First-principles data

* CuCo2As2O8 in P-1, triclinic, Sb replacing As, 1 in 8: TM (remark: doubtful: it includes the strain energy of another functional's geometry) energy of substitution 0.66 eV
* Sr3Mn2FeO9 in P3m1, trigonal, Na replacing Sr (site 2 of 3), 1 in 9: DFT (PBEsol) energy of substitution 4.08 eV
* Nb3Au2 in I4/mmm, Zn substituting for Au, 1 in 10: SOGGA (remark: doubtful: it includes the strain energy of another functional's geometry) energy of substitution 0.20 eV
* BaAg2SiSTe3 in P1, Sb substituting for S, 1 in 4: DFT (PBEsol) energy of substitution 2.18 eV
* BaSn2F5I in Pmma, orthorhombic, Cl replacing F (site 3 of 3), 1 in 20: WC (remark: doubtful: it includes the strain energy of another functional's geometry) energy of substitution 2.55 eV
* ZrS in I41md, tetragonal, Sn replacing Zr, 1 in 18: r²SCAN+D3(BJ)-ATM energy of substitution 4.23 eV
* NbAs2 in C2/m, monoclinic, Bi replacing As (8-fold site), 1 in 24: BEEF-vdW (remark: doubtful: it includes the strain energy of another functional's geometry) energy of substitution 1.54 eV
* Pd13Te3 in Fd-3m, cubic, P replacing Te (site 1 of 2), 1 in 6: HSE06 hybrid DFT (remark: doubtful: it includes the strain energy of another functional's geometry) energy of substitution -0.59 eV
* Ta5B2Si in Fmmm, orthorhombic, In replacing Si, 1 in 4: MS1 (remark: doubtful: it includes the strain energy of another functional's geometry) energy of substitution 3.00 eV
* Zr2SnPtSe8 in P3m1, trigonal, S replacing Se (site 3 of 8), 1 in 32: PET-OMAD-S+D3(BJ) (machine-learned potential) energy of substitution -0.53 eV
* Co2FeAl in Fm-3m, Cu substituting for Fe, 1 in 8: DFT (PBEsol) energy of substitution 0.86 eV
* PtCuAl in P-3m1, trigonal, Pd replacing Pt, 1 in 12: MACE-MPA-0 (machine-learned potential) energy of substitution 0.24 eV
* CuHfNS in R-3m, rhombohedral, As replacing S, 1 in 8: DFT-LDA (remark: doubtful: it includes the strain energy of another functional's geometry) energy of substitution 2.22 eV
* PdCu6 in R-3m, Pt substituting for Cu (site 3 of 3), 1 in 24: DFT-LDA (remark: doubtful: it includes the strain energy of another functional's geometry) energy of substitution -0.49 eV
* In6Al2P5As3 in P1, triclinic, Sn replacing P (site 3 of 5), 1 in 10: DFT-LDA (remark: doubtful: it includes the strain energy of another functional's geometry) energy of substitution 1.48 eV
* NiAs-type PtSn in P63/mmc, hexagonal, Fe replacing Pt, 1 in 16: r²SCAN+rVV10 (remark: doubtful: it includes the strain energy of another functional's geometry) energy of substitution 1.56 eV
* CaTi2O4 in Cmcm, Pb substituting for Ti, 1 in 12: HSE06 hybrid DFT energy of substitution 5.96 eV
* AuCu4Zn4 in I4/mmm, Hg substituting for Zn, 1 in 12: WC (remark: doubtful: it includes the strain energy of another functional's geometry) energy of substitution 0.27 eV
* Pd3AuBi2Sb6 in R-3, rhombohedral, Pb replacing Bi, 1 in 8: DFT (PBEsol) energy of substitution 0.20 eV
* Ta3ReS6Se2 in Cm, P substituting for Se, 1 in 4: HSE06+D3(BJ) (remark: doubtful: the cell isn't fully relaxed) energy of substitution 1.57 eV
* In2S3 in R-3c, rhombohedral, Br replacing S, 1 in 18: DFT-LDA (remark: doubtful: it includes the strain energy of another functional's geometry) energy of substitution 0.04 eV
* MnTiVSe4 in P1, Cd substituting for Ti, 1 in 4: DFT-LDA (remark: doubtful: it includes the strain energy of another functional's geometry) energy of substitution 3.14 eV
* Ga5Al3P6As2 in Cm, monoclinic, Si replacing P (site 4 of 6), 1 in 12: PET-MAD-S 1.6 (machine-learned potential) energy of substitution 1.63 eV
* In2Al5As7 in Cm, monoclinic, Zn replacing Al (site 2 of 5), 1 in 15: PET-OMAD-S (machine-learned potential) energy of substitution 0.81 eV